DFT results

With r²SCAN+U, we obtain for RbFeF4 (space group P4/mmm) a net spin moment of 0.00 Bohr magnetons per atom.

Calculations on hexagonal CsVBr₃ (space group P6₃/mmc) with r²SCAN+U+rVV10 yield a net spin moment of 0.00 Bohr magnetons per atom.